First-principles data

compound  symmetry  method  result
V5Mo2Ir  I4/mmm  DFT-r2SCAN  shortest V–Ir bond length 2.62 Å; shortest V–Mo bond length 2.62 Å; shortest V–V distance 2.62 Å
monoclinic K₃Dy₂HoSe₆  No. 12  r2SCAN+rVV10  average electron effective mass 0.51 m_e